SH/H-terminated Ge(100)-(2×1) (one of each per dimer, all SH on the same side of the dimer row), those unreacted Ge-H bonds that were held in place (3 per cell) around the step S-H* + MoO2Cl2 → S-MoO2Cl* + HCl, slab model with a cell area of 1.3 nm² by finite-field PBEsol (remark: not checked against measurements; each bond is taken as a local mode) → summed infrared intensity of their stretches (before the step, field normal to the surface) 26 km/mol
α-cristobalite SiO2(101) with 4.9 single silanols per nm², those unreacted O-H bonds that were held in place (4 per cell) around the step Zn-O-H* + Hf(NMe2)4 → Zn-O-Hf(NMe2)3* + HNMe2 (earlier: ZnMe2 binds at O-H and loses Me as CH4, then H2O replaces the grafted group's Me with OH, releasing CH4), 1.6 nm² cell by finite-field PBEsol (remark: not checked against measurements; the product may have lower forms; each bond is taken as a local mode) → summed infrared intensity of their stretches (after the step, field normal to the surface) 12 km/mol
H-saturated Si(100)-2×1 (two H per dimer, one on each Si), those unreacted Si-H bonds that were held in place (4 per cell) around the step Si-H* + SiCl4 → Si-SiCl3* + HCl, slab model with a cell area of 1.2 nm² by finite-field PBEsol (remark: not checked against measurements; the product may have lower forms; each bond is taken as a local mode) → summed infrared intensity of their stretches (after the step, field normal to the surface) 30 km/mol